Computed values

compound; symmetry; system; functional; remark; Voronoi spin population of the atom [electrons]; p-projected spin magnetization within the atom's PAW sphere [electrons]
zinc-blende GaP; F-43m; Mg on Ga's site next to a vacancy of P, charge +1, spin 1/2, about C3v symmetry, nucleus: P with 4 Ga at 2.36 to 2.37 Å, 5.78 Å from the atom with the most spin, mean of 3 alike; hybrid DFT (HSE06); this charge is never the stable one; 0.007; 0.004